Relaxed structures from a DFT study of Ir on Al's site in ScAl7N8 (Cm)

They can include metastable forms and reference structures, such as a clean host or a free molecule. Learned potentials proposed many of the starting structures, and made any amorphous part.

A periodic cell (Al27IrN32Sc4, charge -1, net moment 1 μB), relaxed in HSE06:
64
Lattice="-5.0116 6.3218 5.4805 5.0116 6.3218 -5.4805 -5.0257 6.3218 -5.484" pbc="T T T"
Al -0.008 11.071 -8.207
N -0.647 9.503 -7.442
Al -2.516 9.473 -7.329
Al -2.447 12.642 -7.275
N -0.543 12.642 -7.28
Al -5 9.419 -5.457
Sc -0.022 9.35 -5.489
N 2.048 9.444 -5.478
N -3.039 9.454 -5.466
N -2.967 12.642 -5.456
N -3.039 15.83 -5.466
Al -5 15.865 -5.457
Sc -5.04 12.642 -5.354
Al 2.514 7.859 -4.551
Al -2.445 11.06 -4.553
Al -2.445 14.224 -4.553
N -5.598 7.894 -4.519
Al -2.433 7.922 -4.468
N -5.619 10.881 -4.539
N -0.566 11.117 -4.534
N -5.619 14.403 -4.539
N -5.598 17.39 -4.519
N -0.624 7.895 -4.263
Al -4.969 10.979 -2.79
Al 0 11.067 -2.759
Al -4.969 14.306 -2.79
N -3.113 4.741 -2.689
N 1.96 4.763 -2.697
Al -5.02 7.891 -2.726
N -3.113 7.899 -2.689
N 1.96 7.877 -2.697
N -3.058 11.028 -2.75
N -3.058 14.256 -2.75
Al 0.057 4.765 -2.611
Al 0.057 7.875 -2.611
N -5.583 12.642 -2.278
N -5.658 9.459 -1.962
Al -7.428 12.642 -1.977
N -0.626 12.642 -1.923
N -0.526 3.129 -1.787
Al -2.439 3.157 -1.812
Al -2.496 6.32 -1.802
N -0.606 6.32 -1.797
Al -7.527 9.489 -1.849
Al -2.438 9.483 -1.812
N -0.526 9.511 -1.787
Al -2.545 12.642 -1.835
Ir -5.312 12.642 -0.213
Sc -9.859 12.642 -0.055
N -7.695 12.642 -0.055
Al -4.976 6.32 0.034
N -3.021 6.32 0.047
N -2.964 9.518 0.002
Sc -5.034 9.612 -0.008
N -3.109 12.642 -0.026
Al -2.475 4.683 0.932
N -5.578 7.845 0.947
Al -2.475 7.958 0.932
Al -2.498 11.103 0.929
Al -7.444 11.04 1.013
N -5.635 11.067 1.218
N -3.107 4.735 2.738
Al -5.012 7.896 2.721
N -3.107 7.905 2.738

A periodic cell (Al27IrN32Sc4, charge -2, net moment 2 μB), relaxed in HSE06:
64
Lattice="-5.0116 6.3218 5.4805 5.0116 6.3218 -5.4805 -5.0257 6.3218 -5.484" pbc="T T T"
Al 0.027 11.022 -8.17
N -0.637 9.459 -7.395
Al -2.515 9.465 -7.315
Al -2.442 12.638 -7.31
N -0.539 12.637 -7.302
Sc 0.024 9.312 -5.471
Al -4.982 9.486 -5.451
N -3.058 9.481 -5.478
N 2.109 9.482 -5.473
N -2.92 12.637 -5.476
Al -4.982 15.789 -5.451
N -3.058 15.794 -5.478
Ir 0.481 6.312 -5.407
Sc -4.988 12.637 -5.436
Al -2.427 11.041 -4.562
N -0.546 11.091 -4.556
Al -2.427 14.234 -4.562
Al -2.561 7.85 -4.531
Al 2.617 7.942 -4.518
N -5.591 10.966 -4.499
N -5.591 14.309 -4.499
N -0.747 7.838 -4.385
N -5.534 8.029 -4.449
N -5.534 17.247 -4.449
N -3.055 11.031 -2.754
Al 0.047 11.054 -2.781
N -3.055 14.243 -2.755
N -3.1 4.726 -2.672
N 1.946 4.743 -2.716
Al 0.013 4.773 -2.728
Al -4.985 7.93 -2.69
N -3.1 7.905 -2.672
Al 0.013 7.858 -2.729
N 1.946 7.888 -2.717
Al -4.99 11.061 -2.716
Al -4.99 14.214 -2.717
N -0.572 12.638 -2.054
N -5.634 12.638 -1.978
N -0.609 6.315 -1.863
N -5.648 9.494 -1.914
Al -2.461 12.637 -1.903
N -0.512 3.145 -1.812
Al -2.422 3.156 -1.822
Al -2.499 6.316 -1.816
Al -7.526 9.488 -1.834
Al -2.421 9.475 -1.823
N -0.511 9.486 -1.812
Al -7.487 12.637 -1.808
Al -4.979 6.316 0.024
N -3.026 6.315 0.035
N -2.901 9.47 0.007
Sc -4.986 9.642 0.009
N -8.107 12.638 -0.016
N -2.475 12.639 -0.016
Sc -0.18 12.637 -0.031
Al -2.447 4.723 0.949
N -5.557 7.862 0.925
Al -2.446 7.908 0.949
Al -7.574 11.103 0.95
Al -2.395 11.011 0.962
N -5.761 11.114 1.096
N -3.076 4.73 2.745
Al -4.964 7.899 2.699
N -3.075 7.9 2.744

A periodic cell (Al27IrN32Sc4, charge -3, net moment 1 μB), relaxed in HSE06:
64
Lattice="-5.0116 6.3218 5.4805 5.0116 6.3218 -5.4805 -5.0257 6.3218 -5.484" pbc="T T T"
Al 0.047 11.056 -8.178
N -0.637 9.509 -7.428
Al -2.504 9.469 -7.32
Al -2.44 12.642 -7.283
N -0.53 12.642 -7.285
Sc -0.015 9.272 -5.495
Al -4.948 9.441 -5.467
N 2.064 9.448 -5.463
N -3.011 9.465 -5.471
Al -4.948 15.843 -5.467
N -3.011 15.819 -5.471
N -3.19 6.32 -5.446
N 2.499 6.32 -5.434
N -2.922 12.642 -5.45
Sc -5.002 12.642 -5.325
N -5.601 10.884 -4.556
N -0.527 11.088 -4.562
N -5.601 14.4 -4.556
Al -2.514 7.822 -4.524
Al 2.609 7.909 -4.508
Al -2.403 11.044 -4.549
Al -2.403 14.24 -4.549
N -5.537 8.026 -4.438
N -5.538 17.258 -4.438
N -0.683 7.81 -4.322
Al -4.959 10.976 -2.785
N -3.043 11.006 -2.76
Al 0.037 11.077 -2.775
Al -4.959 14.308 -2.785
N -3.043 14.277 -2.76
N -3.074 4.742 -2.655
Al 0.034 4.78 -2.668
N 1.95 4.759 -2.696
Al -4.964 7.906 -2.697
N -3.074 7.899 -2.655
Al 0.034 7.86 -2.668
N 1.95 7.882 -2.696
N -5.618 12.642 -2.44
N -0.638 12.642 -2.059
N -5.649 9.453 -1.948
N -0.507 3.133 -1.805
Al -2.416 3.159 -1.803
Al -2.465 6.32 -1.784
N -0.577 6.32 -1.784
Al -7.515 9.493 -1.84
Al -2.416 9.482 -1.803
N -0.506 9.507 -1.805
Al -7.424 12.642 -1.77
Al -2.578 12.642 -1.813
Ir -5.301 12.642 -0.435
Al -4.959 6.32 0.034
N -2.948 9.514 0.017
Sc -5.027 9.69 -0.014
Sc -0.241 12.642 -0.024
N -3.007 6.32 0.06
N -5.538 7.874 0.918
Al -2.452 4.695 0.964
Al -2.452 7.945 0.964
Al -7.526 11.14 0.957
Al -2.403 11.053 0.972
N -5.695 11.152 1.159
Al -4.975 7.885 2.705
N -3.082 4.734 2.762
N -3.082 7.906 2.762

A periodic cell (Al27IrN32Sc4, charge -4), relaxed in HSE06 with forces of up to 0.12 eV/Å left:
64
Lattice="-5.0116 6.3218 5.4805 5.0116 6.3218 -5.4805 -5.0257 6.3218 -5.484" pbc="T T T"
Al 0.048 11.052 -8.184
N -0.64 9.506 -7.422
Al -2.51 9.466 -7.319
Al -2.448 12.645 -7.275
N -0.531 12.624 -7.282
Sc -0.008 9.302 -5.484
N 2.071 9.449 -5.46
N -3.017 9.474 -5.478
N -3.008 15.831 -5.472
Al -4.94 15.872 -5.484
N 2.48 6.327 -5.419
N -3.171 6.351 -5.446
Al -4.949 9.443 -5.446
N -2.936 12.65 -5.444
Sc -5.021 12.639 -5.253
N -0.532 11.108 -4.566
N -5.598 14.447 -4.592
Al -2.506 7.845 -4.517
Al 2.607 7.912 -4.499
N -5.539 8.006 -4.45
N -5.598 10.86 -4.519
Al -2.412 11.048 -4.548
Al -2.404 14.249 -4.548
N -5.546 17.276 -4.44
N -0.696 7.888 -4.323
N -3.037 10.994 -2.775
Al 0.024 11.09 -2.777
Al -4.958 14.338 -2.812
N -3.046 14.291 -2.759
N -3.069 4.743 -2.662
N 1.957 4.759 -2.688
Al -4.959 7.875 -2.713
Al 0.02 7.867 -2.67
N 1.934 7.875 -2.695
Al -4.986 11.013 -2.651
Al 0.045 4.779 -2.635
N -3.069 7.889 -2.648
N -5.655 12.72 -2.596
N -0.664 12.648 -2.06
N -5.67 9.373 -1.979
N -0.506 3.131 -1.786
Al -2.41 3.162 -1.802
Al -2.454 6.315 -1.778
N -0.568 6.326 -1.758
Al -7.512 9.488 -1.84
Al -2.416 9.487 -1.807
N -0.507 9.526 -1.807
Al -7.369 12.608 -1.77
Al -2.646 12.627 -1.797
Ir -5.226 12.362 -0.515
Sc -5.026 9.702 -0.066
Al -4.956 6.332 0.036
N -2.941 9.505 0.015
Sc -0.231 12.65 -0.042
N -2.998 6.318 0.066
N -5.544 7.873 0.922
Al -7.484 11.16 0.928
Al -2.434 4.691 0.979
Al -2.442 7.95 0.973
Al -2.42 11.053 0.967
N -5.67 11.13 1.202
Al -4.98 7.886 2.707
N -3.093 4.724 2.759
N -3.087 7.907 2.768

A periodic cell (Al27IrN32Sc4, net moment 2 μB), relaxed in HSE06:
64
Lattice="-5.0116 6.3218 5.4805 5.0116 6.3218 -5.4805 -5.0257 6.3218 -5.484" pbc="T T T"
Al -0.007 11.061 -8.215
N -0.642 9.486 -7.433
Al -2.52 9.473 -7.328
Al -2.445 12.642 -7.288
N -0.537 12.642 -7.288
N 1.882 6.32 -5.481
Al -5.009 9.443 -5.46
N -3.052 9.473 -5.469
Sc 0.001 9.457 -5.494
N 2.062 9.462 -5.477
N -2.976 12.642 -5.473
Al -5.009 15.841 -5.46
N -3.052 15.811 -5.469
Sc -5.043 12.642 -5.435
N -5.599 7.912 -4.524
Al 2.523 7.877 -4.548
Al -2.458 7.952 -4.479
N -5.613 10.923 -4.53
Al -2.462 11.075 -4.549
N -0.58 11.145 -4.51
Al -2.462 14.209 -4.549
N -5.612 14.361 -4.53
N -5.599 17.373 -4.524
N -0.619 7.944 -4.338
Al -4.965 10.995 -2.789
Al -4.965 14.289 -2.788
N -3.11 4.731 -2.702
Al 0.063 4.749 -2.65
N 1.959 4.758 -2.71
Al -5.019 7.901 -2.734
N -3.11 7.909 -2.702
Al 0.063 7.891 -2.65
N 1.959 7.883 -2.709
N -3.062 11.036 -2.739
Al 0.001 11.077 -2.741
N -3.062 14.248 -2.739
N -5.564 12.642 -2.13
N -5.654 9.476 -1.953
N -0.616 6.32 -1.884
Al -7.433 12.642 -1.946
N -0.629 12.642 -1.89
N -0.527 3.14 -1.8
Al -2.438 3.157 -1.816
Al -2.509 6.32 -1.825
Al -7.531 9.489 -1.847
Al -2.437 9.484 -1.816
N -0.526 9.5 -1.801
Al -2.542 12.642 -1.826
Ir -5.297 12.642 -0.076
Al -4.977 6.32 0.031
N -3.022 6.32 0.03
Sc -5.01 9.505 -0.013
N -2.949 9.5 0.003
Sc -9.854 12.642 -0.032
N -7.684 12.642 -0.022
Al -2.468 4.704 0.938
Al -2.467 7.937 0.938
Al -2.489 11.085 0.932
N -5.592 7.817 0.97
Al -7.47 11.01 1.001
N -5.63 11.018 1.142
N -3.102 4.746 2.747
Al -5.01 7.885 2.74
N -3.102 7.895 2.747

A periodic cell (Al27IrN32Sc4, charge +4, net moment 2 μB), relaxed in HSE06 with forces of up to 0.15 eV/Å left:
64
Lattice="-5.0116 6.3218 5.4805 5.0116 6.3218 -5.4805 -5.0257 6.3218 -5.484" pbc="T T T"
Al 0.004 11.075 -8.217
N -0.63 9.501 -7.407
Al -2.516 9.468 -7.323
Al -2.427 12.642 -7.291
N -0.524 12.642 -7.293
Ir -0.218 6.32 -5.479
N 1.715 6.32 -5.475
Al -5.009 9.47 -5.467
N -3.035 9.478 -5.468
N 2.05 9.476 -5.485
Sc 0.004 9.551 -5.5
N -2.99 12.642 -5.493
Al -5.008 15.814 -5.467
N -3.034 15.806 -5.468
Al -2.474 11.095 -4.559
Al -2.474 14.189 -4.559
N -0.578 7.791 -4.459
N -5.599 7.93 -4.533
Al -2.561 7.951 -4.5
Al 2.567 7.974 -4.506
N -5.613 10.956 -4.501
N -0.589 11.157 -4.49
N -5.613 14.328 -4.501
N -5.599 17.354 -4.533
Al -4.938 10.927 -2.798
Al -4.938 14.357 -2.798
N -3.087 4.725 -2.725
N 1.958 4.753 -2.728
Al -5.008 7.887 -2.736
N -3.087 7.916 -2.725
N 1.957 7.887 -2.728
N -3.071 11.041 -2.733
Al 0.009 11.083 -2.73
N -3.071 14.243 -2.733
Al 0.094 4.752 -2.607
Al 0.094 7.889 -2.607
N -0.625 6.32 -1.953
N -5.641 9.461 -1.927
Al -7.515 12.642 -1.919
N -5.533 12.642 -1.861
Al -2.515 12.642 -1.917
N -0.644 12.642 -1.871
Al -2.436 3.161 -1.825
N -0.523 3.161 -1.832
Al -2.523 6.32 -1.837
Al -7.528 9.495 -1.843
Al -2.436 9.479 -1.825
N -0.523 9.479 -1.832
Al -4.974 6.32 0.029
N -3.021 6.32 0.013
Sc -0.028 6.32 0.012
Sc -5.007 9.411 -0.019
N -2.962 9.486 -0.005
Sc -9.882 12.642 -0.026
N -7.698 12.642 -0.01
Al -2.471 4.732 0.941
Al -2.471 7.908 0.942
N -5.6 7.805 0.99
Al -7.572 11.011 0.98
Al -2.445 10.988 0.975
N -5.589 11.171 1.022
N -3.083 4.754 2.757
Al -5.003 7.879 2.75
N -3.083 7.887 2.757

A periodic cell (Al27IrN32Sc4, charge -2), relaxed in HSE06:
64
Lattice="-5.0116 6.3218 5.4805 5.0116 6.3218 -5.4805 -5.0257 6.3218 -5.484" pbc="T T T"
Al 0.046 11.047 -8.172
N -0.624 9.487 -7.408
Al -2.501 9.473 -7.32
Al -2.433 12.642 -7.291
N -0.526 12.642 -7.289
N -3.194 6.32 -5.458
Sc -0.013 9.289 -5.472
N 2.06 9.447 -5.464
Al -4.951 9.456 -5.468
N -3.009 9.467 -5.467
N -2.916 12.642 -5.457
Al -4.951 15.828 -5.468
N -3.01 15.816 -5.467
N 2.511 6.32 -5.446
Sc -4.991 12.642 -5.369
Al -2.405 11.05 -4.552
N -0.527 11.085 -4.558
Al -2.405 14.234 -4.552
Al -2.542 7.823 -4.519
Al 2.617 7.908 -4.511
N -5.602 10.911 -4.547
N -5.603 14.373 -4.547
N -5.532 8.041 -4.436
N -5.533 17.243 -4.436
N -0.686 7.745 -4.346
Al -4.944 10.974 -2.805
N -3.041 11.019 -2.756
Al 0.044 11.072 -2.772
Al -4.944 14.31 -2.805
N -3.041 14.264 -2.755
N -3.074 4.736 -2.659
Al 0.038 4.791 -2.677
N 1.953 4.758 -2.703
Al 0.038 7.849 -2.676
Al -4.965 7.915 -2.691
N -3.074 7.904 -2.659
N 1.953 7.882 -2.703
N -5.61 12.642 -2.315
N -0.611 12.642 -2.057
N -5.635 9.475 -1.928
N -0.508 3.148 -1.817
Al -2.419 3.159 -1.804
Al -2.474 6.32 -1.79
N -0.585 6.32 -1.8
Al -7.512 9.489 -1.839
Al -2.42 9.482 -1.804
N -0.508 9.492 -1.818
Al -7.486 12.642 -1.789
Al -2.525 12.642 -1.826
Ir -5.365 12.643 -0.387
Al -4.962 6.32 0.031
N -2.952 9.515 0.016
Sc -5.025 9.673 0.009
Sc -0.244 12.642 -0.013
N -3.013 6.321 0.054
N -5.539 7.877 0.922
Al -2.458 4.7 0.954
Al -2.459 7.94 0.955
Al -7.554 11.139 0.961
Al -2.395 11.053 0.969
N -5.697 11.217 1.134
Al -4.968 7.891 2.708
N -3.076 4.731 2.756
N -3.076 7.909 2.757

A periodic cell (Al27IrN32Sc4, charge +4), relaxed in DD-RSH-CAM with forces of up to 0.13 eV/Å left:
64
Lattice="-5.0116 6.3218 5.4805 5.0116 6.3218 -5.4805 -5.0257 6.3218 -5.484" pbc="T T T"
Al -0.01 11.073 -8.206
N -0.638 9.502 -7.395
Al -2.524 9.471 -7.319
Al -2.432 12.643 -7.295
N -0.535 12.643 -7.291
Al -5.017 9.473 -5.469
N -3.046 9.476 -5.469
Sc -0.022 9.516 -5.478
N 2.025 9.488 -5.482
N -2.998 12.643 -5.492
Al -5.017 15.812 -5.469
N -3.046 15.809 -5.469
N 1.757 6.321 -5.418
Al -2.482 11.088 -4.567
Al -2.482 14.197 -4.567
Al -2.588 7.926 -4.519
N -5.617 7.957 -4.517
Al 2.557 7.999 -4.503
N -5.624 10.96 -4.502
N -0.599 11.15 -4.495
N -5.624 14.326 -4.502
N -5.617 17.328 -4.517
N -0.619 7.73 -4.438
Al -4.954 10.903 -2.806
Al -4.954 14.382 -2.806
N -3.104 4.726 -2.731
N 1.948 4.75 -2.722
Al -5.022 7.891 -2.726
N -3.104 7.916 -2.731
N 1.948 7.892 -2.722
N -3.089 11.042 -2.733
Al 0.002 11.076 -2.737
N -3.089 14.243 -2.733
Al 0.088 4.75 -2.622
Al 0.088 7.892 -2.622
N -0.638 6.321 -1.968
Al -2.497 12.643 -1.967
N -5.65 9.462 -1.914
Al -7.572 12.643 -1.888
N -0.647 12.643 -1.899
Al -2.45 3.172 -1.821
N -0.537 3.166 -1.835
Al -2.543 6.321 -1.847
Al -7.536 9.492 -1.838
Al -2.45 9.47 -1.821
N -0.538 9.476 -1.835
N -5.511 12.643 -1.821
Al -4.983 6.321 0.03
N -3.026 6.321 0.011
Sc -0.036 6.321 0.011
Sc -5.034 9.448 0.003
N -2.986 9.475 -0.002
Sc -9.969 12.643 -0.011
N -7.836 12.643 -0.019
Ir -5.148 12.643 -0.023
Al -2.483 4.735 0.935
Al -2.483 7.906 0.935
N -5.61 7.813 0.986
Al -7.6 11.038 0.962
Al -2.455 10.965 0.977
N -5.63 11.233 1.043
Al -5.009 7.888 2.743
N -3.085 4.755 2.756
N -3.085 7.887 2.756

A periodic cell (Al27IrN32Sc4, charge +3, net moment 1 μB), relaxed in DD-RSH-CAM with forces of up to 0.14 eV/Å left:
64
Lattice="-5.0116 6.3218 5.4805 5.0116 6.3218 -5.4805 -5.0257 6.3218 -5.484" pbc="T T T"
Al -0.009 11.07 -8.214
N -0.635 9.498 -7.396
Al -2.522 9.475 -7.317
Al -2.435 12.643 -7.287
N -0.533 12.643 -7.287
Al -5.02 9.469 -5.459
N -3.05 9.481 -5.46
Sc 0.006 9.534 -5.485
N 2.05 9.481 -5.477
N -2.989 12.643 -5.481
Al -5.02 15.817 -5.458
N -3.05 15.804 -5.46
N 1.766 6.321 -5.449
N -5.614 7.934 -4.526
Al 2.534 7.934 -4.526
Al -2.544 7.953 -4.496
N -5.617 10.959 -4.495
Al -2.478 11.094 -4.546
N -0.594 11.155 -4.485
Al -2.478 14.192 -4.546
N -5.617 14.326 -4.495
N -5.614 17.351 -4.526
N -0.611 7.799 -4.442
Al -4.947 10.93 -2.789
Al -4.947 14.355 -2.789
N -3.103 4.728 -2.721
N 1.957 4.752 -2.716
Al -5.021 7.894 -2.733
N -3.103 7.914 -2.721
N 1.957 7.89 -2.716
N -3.077 11.044 -2.722
Al 0.001 11.084 -2.724
N -3.077 14.241 -2.722
Al 0.09 4.758 -2.631
Al 0.09 7.884 -2.631
N -0.626 6.321 -1.945
N -5.646 9.466 -1.916
Al -7.521 12.643 -1.914
N -5.535 12.643 -1.879
Al -2.532 12.643 -1.863
N -0.647 12.643 -1.868
Al -2.443 3.167 -1.817
N -0.531 3.166 -1.829
Al -2.525 6.321 -1.837
Al -7.533 9.489 -1.836
Al -2.443 9.475 -1.817
N -0.531 9.476 -1.829
Al -4.981 6.321 0.037
N -3.024 6.321 0.019
Sc -0.027 6.321 0.012
Sc -5.005 9.43 -0.004
N -2.962 9.482 0.003
Sc -9.896 12.643 -0.012
N -7.714 12.643 -0.012
Ir -5.272 12.643 -0.026
Al -2.473 4.727 0.944
Al -2.473 7.915 0.944
N -5.605 7.809 0.995
Al -7.556 11.011 0.984
Al -2.477 11.029 0.955
N -5.622 11.165 1.038
N -3.089 4.753 2.761
Al -5.011 7.879 2.756
N -3.089 7.888 2.761

A periodic cell (Al27IrN32Sc4, charge +2), relaxed in DD-RSH-CAM with forces of up to 0.18 eV/Å left:
64
Lattice="-5.0116 6.3218 5.4805 5.0116 6.3218 -5.4805 -5.0257 6.3218 -5.484" pbc="T T T"
Al -0.012 11.062 -8.217
N -0.636 9.487 -7.405
Al -2.523 9.476 -7.319
Al -2.44 12.643 -7.289
N -0.536 12.643 -7.288
N -2.679 6.321 -5.479
Ir -0.345 6.321 -5.469
N 1.805 6.321 -5.459
Al -5.025 9.471 -5.456
N -3.062 9.487 -5.462
Sc 0.024 9.536 -5.495
N 2.066 9.477 -5.474
N -2.986 12.643 -5.48
Al -5.025 15.815 -5.455
N -3.062 15.798 -5.463
N -5.608 7.932 -4.526
Al 2.526 7.896 -4.54
Al -2.529 7.969 -4.487
N -5.614 10.963 -4.494
Al -2.478 11.093 -4.541
N -0.594 11.155 -4.488
Al -2.478 14.193 -4.541
N -5.614 14.323 -4.494
N -5.608 17.354 -4.526
N -0.619 7.863 -4.444
Al -4.949 10.974 -2.774
Al -4.949 14.311 -2.774
N -3.108 4.726 -2.712
Al 0.082 4.755 -2.655
N 1.956 4.753 -2.716
Al -5.024 7.902 -2.736
N -3.108 7.916 -2.713
Al 0.082 7.887 -2.655
N 1.956 7.889 -2.716
N -3.07 11.042 -2.723
Al -0.002 11.087 -2.724
N -3.07 14.243 -2.723
N -0.625 6.321 -1.944
N -5.647 9.477 -1.924
Al -7.484 12.643 -1.923
N -5.559 12.643 -1.92
N -0.644 12.643 -1.866
Al -2.44 3.161 -1.816
N -0.531 3.165 -1.827
Al -2.522 6.321 -1.835
Al -7.535 9.488 -1.839
Al -2.44 9.48 -1.816
N -0.531 9.476 -1.827
Al -2.549 12.643 -1.822
Al -4.984 6.321 0.037
N -3.026 6.321 0.023
Sc -0.024 6.321 0.009
Sc -4.988 9.428 -0.014
N -2.946 9.486 0.007
Sc -9.882 12.643 -0.014
Al -2.468 4.722 0.949
Al -2.468 7.92 0.949
Al -2.486 11.068 0.94
N -5.605 7.809 0.992
Al -7.54 10.994 0.994
N -5.631 11.101 1.036
N -3.098 4.752 2.76
Al -5.013 7.877 2.757
N -3.098 7.89 2.76

A periodic cell (Al27IrN32Sc4, charge +1, net moment 1 μB), relaxed in DD-RSH-CAM with forces of up to 0.11 eV/Å left:
64
Lattice="-5.0116 6.3218 5.4805 5.0116 6.3218 -5.4805 -5.0257 6.3218 -5.484" pbc="T T T"
Al -0.014 11.061 -8.208
N -0.637 9.481 -7.406
Al -2.522 9.473 -7.32
Al -2.445 12.643 -7.283
N -0.541 12.643 -7.282
Al -5.017 9.451 -5.457
N -3.05 9.472 -5.458
Sc -0.003 9.475 -5.474
N 2.048 9.463 -5.474
N -2.98 12.643 -5.47
Al -5.017 15.835 -5.457
N -3.05 15.814 -5.458
Sc -5.047 12.643 -5.437
N -5.609 7.921 -4.519
Al -2.489 7.946 -4.472
Al 2.518 7.882 -4.541
N -5.62 10.931 -4.517
Al -2.471 11.082 -4.543
N -0.588 11.143 -4.498
Al -2.47 14.203 -4.543
N -5.62 14.355 -4.517
N -5.609 17.365 -4.519
N -0.619 7.845 -4.363
Al -4.959 10.983 -2.793
Al -4.959 14.302 -2.793
N -3.115 4.732 -2.701
N 1.954 4.756 -2.706
Al -5.026 7.903 -2.727
N -3.115 7.91 -2.701
N 1.954 7.886 -2.706
N -3.069 11.038 -2.733
Al -0.002 11.081 -2.731
N -3.069 14.247 -2.733
Al 0.065 4.765 -2.641
Al 0.065 7.877 -2.641
N -5.567 12.643 -2.067
N -0.625 6.321 -1.883
N -5.648 9.483 -1.926
Al -7.462 12.643 -1.949
N -0.637 12.643 -1.881
Al -2.446 3.159 -1.813
N -0.534 3.154 -1.813
Al -2.519 6.321 -1.819
Al -7.533 9.49 -1.84
Al -2.446 9.482 -1.813
N -0.533 9.488 -1.813
Al -2.546 12.643 -1.829
Ir -5.335 12.643 -0.079
Al -4.984 6.321 0.039
N -3.03 6.321 0.035
Sc -5.014 9.489 0.007
N -2.963 9.501 0.007
Sc -9.874 12.643 -0.022
N -7.69 12.643 -0.024
N -3.171 12.643 -0.003
Al -2.474 4.706 0.941
Al -2.474 7.936 0.941
Al -2.494 11.081 0.939
N -5.6 7.82 0.982
Al -7.5 11.018 1.008
N -5.631 11.119 1.118
Al -5.014 7.882 2.75
N -3.104 4.745 2.751
N -3.104 7.897 2.751

A periodic cell (Al27IrN32Sc4), relaxed in DD-RSH-CAM with forces of up to 0.19 eV/Å left:
64
Lattice="-5.0116 6.3218 5.4805 5.0116 6.3218 -5.4805 -5.0257 6.3218 -5.484" pbc="T T T"
Al -0.009 11.065 -8.203
N -0.633 9.488 -7.418
Al -2.513 9.475 -7.328
Al -2.441 12.642 -7.28
N -0.54 12.642 -7.281
Al -5.003 9.43 -5.461
Sc -0.018 9.383 -5.467
N 2.043 9.446 -5.479
N -3.032 9.454 -5.461
N -2.962 12.642 -5.462
N -3.032 15.83 -5.461
Al -5.003 15.854 -5.461
Sc -5.034 12.642 -5.38
Al 2.518 7.863 -4.551
Al -2.448 11.068 -4.553
Al -2.448 14.217 -4.553
N -5.6 7.907 -4.519
Al -2.45 7.918 -4.465
N -5.62 10.895 -4.533
N -0.568 11.119 -4.523
N -5.62 14.388 -4.533
N -5.6 17.377 -4.519
N -0.617 7.812 -4.296
Al -4.957 10.972 -2.807
Al 0.005 11.07 -2.751
Al -4.957 14.312 -2.807
N -3.112 4.738 -2.694
N 1.96 4.761 -2.702
Al -5.02 7.898 -2.723
N -3.112 7.902 -2.694
N 1.96 7.88 -2.702
N -3.059 11.032 -2.749
N -3.059 14.252 -2.749
Al 0.06 4.779 -2.62
Al 0.06 7.861 -2.62
N -5.572 12.642 -2.199
Al -7.45 12.642 -1.985
N -5.645 9.474 -1.937
N -0.623 12.642 -1.913
N -0.528 3.144 -1.806
Al -2.442 3.158 -1.813
Al -2.502 6.32 -1.805
N -0.611 6.32 -1.809
Al -7.524 9.487 -1.847
Al -2.442 9.483 -1.813
N -0.527 9.496 -1.806
Al -2.535 12.642 -1.842
Ir -5.334 12.642 -0.202
N -7.691 12.642 -0.061
Al -4.977 6.32 0.035
N -3.025 6.32 0.043
N -2.969 9.516 0.002
Sc -5.03 9.58 0.014
Sc -9.868 12.642 -0.042
N -3.136 12.642 -0.034
Al -2.475 4.688 0.929
Al -2.475 7.953 0.929
Al -2.493 11.099 0.93
N -5.58 7.844 0.958
Al -7.462 11.044 1.016
N -5.628 11.15 1.184
N -3.102 4.734 2.736
Al -5.007 7.892 2.73
N -3.102 7.906 2.736

A periodic cell (Al27IrN32Sc4, charge -1, net moment 1 μB), relaxed in DD-RSH-CAM:
64
Lattice="-5.0116 6.3218 5.4805 5.0116 6.3218 -5.4805 -5.0257 6.3218 -5.484" pbc="T T T"
Al -0.009 11.067 -8.205
N -0.646 9.498 -7.44
Al -2.517 9.474 -7.33
Al -2.449 12.642 -7.278
N -0.545 12.642 -7.281
Al -5.002 9.423 -5.456
Sc -0.021 9.365 -5.484
N 2.05 9.446 -5.478
N -3.04 9.458 -5.466
N -2.967 12.642 -5.458
N -3.04 15.826 -5.466
Al -5.002 15.861 -5.455
Sc -5.04 12.642 -5.367
Al 2.518 7.862 -4.552
Al -2.445 11.063 -4.552
Al -2.445 14.221 -4.552
N -5.596 7.901 -4.515
Al -2.433 7.926 -4.468
N -5.618 10.886 -4.54
N -0.568 11.123 -4.529
N -5.618 14.398 -4.54
N -5.596 17.383 -4.515
N -0.631 7.919 -4.263
Al -4.972 10.983 -2.795
Al 0.002 11.069 -2.758
Al -4.972 14.301 -2.795
N -3.115 4.74 -2.689
N 1.957 4.762 -2.699
Al -5.02 7.895 -2.725
N -3.114 7.901 -2.689
N 1.957 7.879 -2.699
N -3.061 11.029 -2.75
N -3.061 14.254 -2.75
Al 0.053 4.761 -2.619
Al 0.053 7.879 -2.619
N -5.586 12.642 -2.272
N -5.658 9.465 -1.959
Al -7.428 12.642 -1.976
N -0.622 12.642 -1.922
N -0.526 3.126 -1.784
Al -2.437 3.155 -1.812
Al -2.498 6.32 -1.805
N -0.608 6.32 -1.809
Al -7.528 9.489 -1.849
Al -2.437 9.485 -1.812
N -0.526 9.514 -1.785
Al -2.539 12.642 -1.836
Ir -5.299 12.642 -0.202
N -7.698 12.642 -0.052
Al -4.978 6.32 0.035
N -3.021 6.32 0.044
N -2.962 9.516 0.002
Sc -5.033 9.598 -0.004
Sc -9.867 12.642 -0.048
N -3.092 12.642 -0.027
Al -2.471 4.683 0.932
Al -2.471 7.957 0.932
Al -2.494 11.1 0.928
N -5.58 7.839 0.952
Al -7.444 11.036 1.013
N -5.643 11.043 1.217
N -3.106 4.735 2.736
Al -5.009 7.893 2.723
N -3.106 7.905 2.736
